DFT results

rock salt-type Al0.75Sc0.25N:Zn,Zr (2.08% Zn, 2.08% Zr, relative to all cations), stress-free, one quasi-random Al34Sc12ZrZnN48 cell; DFT-LDA (remark: not checked against measurements); a 4.157 Å
layered hexagonal (held flat) GaN with As on 4.17% of the anion sites, stress-free, Ga48N46As2 cell; GGA-PBEsol (remark: not checked against measurements); a 3.330 Å; lattice parameter c 4.862 Å
rock salt Zn0.67Mg0.33O with Na on 8.33% of the cation sites and compensating vacancies on 4.17% of the O sites, stress-free, one quasi-random Zn28Mg16Na4O46 cell; DFT-LDA (remark: not checked against measurements); a 4.219 Å
cubic zinc-blende Al0.75Sc0.25N with 8.33% of the cations substituted by Zn and 8.33% by Ti, stress-free, one quasi-random Al28Sc12Ti4Zn4N48 cell; GGA-PBEsol (remark: not checked against measurements); a 4.525 Å
perovskite-phase BaTiO3 with Y occupying 4 of the Ba sites and Al occupying 4 of the Ti sites in 8 formula units, one quasi-random cell, stress-free, space group P1, pseudocubic axes a ≤ b ≤ c; DFT-LDA (remark: not checked against measurements); lattice constant a 3.801 Å; b-axis length 3.809 Å; c 3.853 Å; volume per formula unit 55.78 Å³; largest cell-angle deviation Δθ_max from 90° 0.1 deg
layered hexagonal BeO alloyed with Zn (41.7% of the cation sublattice), flat layers imposed, stress-free, one quasi-random Be28Zn20O48 cell; r2SCAN+rVV10 (remark: not checked against measurements); a 2.993 Å; lattice parameter c 4.686 Å
(Lu, F) co-doped anatase TiO2 (1 Lu_Ti + 1 F_O in 16 f.u.), lowest arrangement found, stress-free, space group Pm, the ideal anatase cell's axes a ≤ b; GGA-PBEsol (remark: not checked against measurements); lattice constant a 3.778 Å; b-axis length 3.793 Å; c 9.717 Å; volume per formula unit 34.81 Å³; largest cell-angle deviation Δθ_max from 90° 0.1 deg
perovskite-phase BaTiO3 with Sr occupying 1 of the Ba sites and Zr occupying 1 of the Ti sites in 8 formula units, one quasi-random cell, stress-free, space group R3m, pseudocubic axes a ≤ b ≤ c; r2SCAN+rVV10 (remark: not checked against measurements); lattice constant a 4.021 Å; b-axis length 4.021 Å; c 4.021 Å; volume per formula unit 65.02 Å³; average bond angle at the anions bridging octahedra 172.8 deg; largest cell-angle deviation Δθ_max from 90° 0.2 deg
lithium and hafnium co-doped GaN, hexagonal BN-like polymorph with planarity enforced, 8.33% and 16.7% of cation sites respectively, stress-free, one quasi-random Ga36Hf8Li4N48 cell; r2SCAN+rVV10 (remark: not checked against measurements); a 3.397 Å; lattice parameter c 4.600 Å
perovskite BaZrO3 with 2 Sn for Zr in 8 formula units, one quasi-random cell, stress-free, space group Cmcm, pseudocubic axes a ≤ b ≤ c; GGA-PBEsol (remark: not checked against measurements; its symmetry isn't settled); lattice constant a 4.162 Å; b-axis length 4.162 Å; c 4.170 Å; volume per formula unit 72.21 Å³; average bond angle at the anions bridging octahedra 173.3 deg; largest cell-angle deviation Δθ_max from 90° 0.1 deg
zinc and tin co-doped AlN, hexagonal BN-like polymorph with planarity enforced, 8.33% and 8.33% of cation sites respectively, stress-free, one quasi-random Al40Zn4Sn4N48 cell; GGA-PBEsol (remark: not checked against measurements); a 3.335 Å; lattice parameter c 4.295 Å
cubic zinc-blende AlN with 25% of the cations substituted by Sr and 25% by Sn, stress-free, one quasi-random Al24Sr12Sn12N48 cell; DFT-LDA (remark: not checked against measurements); a 4.749 Å
zinc blende AlN with Be on 8.33% of the cation sites and Si on 8.33% of the cation sites, stress-free, one quasi-random Al40Be4Si4N48 cell; DFT-LDA (remark: not checked against measurements); a 4.295 Å
In/Nb-substituted BaTiO3 in the perovskite structure (1 Ti-site In and 1 Ti-site Nb per 8 f.u.), lowest arrangement found, stress-free, space group Cm, pseudocubic axes a ≤ b ≤ c; r2SCAN+rVV10 (remark: not checked against measurements); lattice constant a 4.029 Å; b-axis length 4.029 Å; c 4.083 Å; volume per formula unit 66.27 Å³; average bond angle at the anions bridging octahedra 173.0 deg; largest cell-angle deviation Δθ_max from 90° 0.2 deg
Ce-substituted perovskite BaZrO3 (1 Ce on Zr sites per 8 formula units), stress-free, space group R-3, pseudocubic axes a ≤ b ≤ c; GGA-PBEsol (remark: not checked against measurements); lattice constant a 4.202 Å; b-axis length 4.202 Å; c 4.202 Å; volume per formula unit 74.21 Å³; average bond angle at the anions bridging octahedra 167.6 deg; largest cell-angle deviation Δθ_max from 90° 0.2 deg
cubic zinc-blende AlN with 4.17% of the cations substituted by Sr and 4.17% by Ti, stress-free, one quasi-random Al44Sr2Ti2N48 cell; r2SCAN+rVV10 (remark: not checked against measurements); a 4.422 Å
layered hexagonal Al0.75Sc0.25N, held flat, with Hf substituted on 6.25% of cation sites and 2.08% of cation sites left vacant for charge compensation, clamped to the wurtzite phase's (0001) plane at +2% biaxial strain, one quasi-random Al32Sc12Hf3N48 cell; DFT-LDA (remark: not checked against measurements); a 3.323 Å; lattice parameter c 4.337 Å
wurtzite GaN with Ca on 8.33% of the cation sites and Si on 8.33% of the cation sites, (0001) film at 0% biaxial strain, one quasi-random Ga40Ca4Si4N48 cell; r2SCAN+rVV10 (remark: not checked against measurements); a 3.201 Å; lattice parameter c 5.211 Å
perovskite-phase CaTiO3 with Sr occupying 2 of the Ca sites and Hf occupying 2 of the Ti sites in 8 formula units, one quasi-random cell, stress-free, space group Cc, pseudocubic axes a ≤ b ≤ c; r2SCAN+rVV10 (remark: not checked against measurements); lattice constant a 3.866 Å; b-axis length 3.866 Å; c 3.933 Å; volume per formula unit 58.78 Å³
layered hexagonal (held flat) Al0.75Sc0.25N with C on 2.08% of the anion sites and O on 2.08% of the anion sites, stress-free, one quasi-random Al36Sc12CN46O cell; r²SCAN (remark: not checked against measurements); a 3.393 Å; lattice parameter c 4.282 Å
rs-ZnO with 2.08% Hf and 2.08% charge-compensating vacancies on the cation sites, stress-free, one quasi-random Zn46HfO48 cell; r²SCAN (remark: not checked against measurements); a 4.276 Å
layered hexagonal Zn0.67Mg0.33O, held flat, with Zr substituted on 2.08% of cation sites and 2.08% of cation sites left vacant for charge compensation, stress-free, one quasi-random Zn30Mg16ZrO48 cell; r2SCAN+rVV10 (remark: not checked against measurements); a 3.437 Å; lattice parameter c 4.380 Å
rock salt-type AlN:Ca,Ge (4.17% Ca, 4.17% Ge, relative to all cations), stress-free, one quasi-random Al44Ca2Ge2N48 cell; DFT-LDA (remark: not checked against measurements); a 4.055 Å
Pca2₁ Hf0.75Zr0.25O2 with 6.25% Gd on cation sites, compensated by vacancies on 1.56% of O sites, stress-free, one quasi-random Hf23Zr7Gd2O63 cell; r²SCAN (remark: not checked against measurements); a 5.275 Å; b-axis lattice constant 5.059 Å; lattice parameter c 5.100 Å
orthorhombic Ca2Pt2Cd (#71); RPBE; lattice constant a 4.5264 Å; cell length b 5.9998 Å; c 8.7096 Å
oxygen-deficient Mg-doped rutile TiO2 (1 Ti-site Mg and 1 O vacancy in 8 f.u.), lowest arrangement found, (101) film clamped to the lattice of RuO2, space group P1, the ideal rutile cell's axes; GGA-PBEsol (remark: not checked against measurements; for one orientation of the dopants; the film keeps a shear from its dopants' order); lattice constant a 4.619 Å; b-axis length 4.467 Å; c 2.992 Å
cubic zinc-blende AlN with 8.33% of the cations substituted by In and 8.33% by Lu, stress-free, one quasi-random Al40In4Lu4N48 cell; DFT-LDA (remark: not checked against measurements); a 4.447 Å
Si (P63/mmc), hexagonal-diamond structure; GGA-PBEsol; lattice constant a 3.826 Å; c 6.327 Å
polar orthorhombic (Pca21) ZrO2 with Ca on 6.25% of the cation sites and Ta on 12.5% of the cation sites, stress-free, one quasi-random Zr26Ta4Ca2O64 cell; r²SCAN (remark: not checked against measurements); a 5.285 Å; b-axis lattice constant 5.063 Å; lattice parameter c 5.108 Å
polar orthorhombic Hf0.5Zr0.5O2 (space group Pca2_1) with 12.5% of the cations replaced by Sc and 6.25% by W, stress-free, one quasi-random Hf13Zr13Sc4W2O64 cell; GGA-PBEsol (remark: not checked against measurements); a 5.239 Å; b-axis lattice constant 5.017 Å; lattice parameter c 5.045 Å
layered hexagonal (held flat) GaN with Li on 2.08% of the cation sites and Hf on 4.17% of the cation sites, stress-free, one quasi-random Ga45Hf2LiN48 cell; r²SCAN (remark: not checked against measurements); a 3.320 Å; lattice parameter c 4.741 Å
(Nb_Mg)_1(Li_Mg)_3 in rock-salt MgO, 16-f.u. cell, lowest arrangement found, stress-free, space group Fmm2, pseudocubic axes a ≤ b ≤ c; r2SCAN+rVV10 (remark: not checked against measurements); lattice constant a 4.177 Å; b-axis length 4.215 Å; c 4.215 Å; volume per formula unit 18.55 Å³; largest cell-angle deviation Δθ_max from 90° 0.1 deg